Simulation summary

gas-phase reaction Li(guan) → Li + guan, guan: N,N'-diisopropyl-2-dimethylamidoguanidinato
functional: a collision-limit estimate on PBE0-D3(BJ)
remark: not checked against measurements
log10(k∞,max/s⁻¹) at 200 °C: -20.9
log10(k∞,max/s⁻¹) at 300 °C: -14.3
log10(k∞,max/s⁻¹) at 400 °C: -9.7

gas-phase reaction SiH3(NSi2H6) → SiH2(NSi2H6) + H, NSi2H6: disilylamido
functional: a collision-limit estimate on PBE0-D3(BJ)
remark: not checked against measurements
log10(k∞,max/s⁻¹) at 200 °C: -22.4
log10(k∞,max/s⁻¹) at 300 °C: -15.4
log10(k∞,max/s⁻¹) at 400 °C: -10.5

the gas-phase reaction MgCp(SH) → MgCp + SH
functional: a collision-limit estimate on ωB97M-V//PBE0-D3(BJ)
remark: not checked against measurements
log10(k∞,max/s⁻¹) at 200 °C: -24.2
log10(k∞,max/s⁻¹) at 300 °C: -17.2
log10(k∞,max/s⁻¹) at 400 °C: -12.2

gas-phase reaction [Ag(OEt)]2 → 2 Ag(OEt)
functional: a collision-limit estimate on ωB97M-V//PBE0-D3(BJ)
remark: not checked against measurements
log10(k∞,max/s⁻¹) at 200 °C: -0.8
log10(k∞,max/s⁻¹) at 300 °C: 2.7
log10(k∞,max/s⁻¹) at 400 °C: 5.2

the gas-phase reaction ZrCp2(NEt2)2 → ZrCp2(NEt2) + NEt2
functional: a collision-limit estimate on r²SCAN-D4//PBE0-D3(BJ)
remark: not checked against measurements
log10(k∞,max/s⁻¹) at 200 °C: -7.2
log10(k∞,max/s⁻¹) at 300 °C: -2.3
log10(k∞,max/s⁻¹) at 400 °C: 1.1

gas-phase reaction TaMe2 → TaMe + Me
functional: a collision-limit estimate on ωB97M-V//PBE0-D3(BJ)
remark: not checked against measurements; a ground state's spin is unsure
log10(k∞,max/s⁻¹) at 200 °C: -15.7
log10(k∞,max/s⁻¹) at 300 °C: -10.1
log10(k∞,max/s⁻¹) at 400 °C: -6.1

gas-phase reaction In(OiPr) → In + OiPr
functional: a collision-limit estimate on ωB97M(2)//PBE0-D3(BJ)
remark: not checked against measurements; spin-orbit coupling is treated only roughly
log10(k∞,max/s⁻¹) at 200 °C: -22.2
log10(k∞,max/s⁻¹) at 300 °C: -15.5
log10(k∞,max/s⁻¹) at 400 °C: -10.8

gas-phase reaction In(NMe2) → In + NMe2
functional: a collision-limit estimate on ωB97M(2)//PBE0-D3(BJ)
remark: not checked against measurements; spin-orbit coupling is treated only roughly
log10(k∞,max/s⁻¹) at 200 °C: -10.7
log10(k∞,max/s⁻¹) at 300 °C: -6.0
log10(k∞,max/s⁻¹) at 400 °C: -2.7